Calculated properties

Calculations on a two-dimensional structure of Sn4S5Se3 (P3m1, No. 156) (2 ML) with MACE-MPA-0+D3(BJ) (machine-learned potential) yield an energy of cleavage of 0.37 J m-2. With PBE+D3(BJ), we obtain for a two-dimensional structure of WSSe (Cm, No. 8) (2 ML) an energy of cleavage of 0.57 J m-2. Calculations on a sheet of BiSbTe3 (P21/m) (2 layers) with PET-OMat-S+D3(BJ) (machine-learned potential) yield an energy of cleavage of 0.40 J m-2. Calculations on a sheet of YCl (R-3m) (2 layers) with PBE+D3(BJ) yield an energy of cleavage of 0.24 J m-2.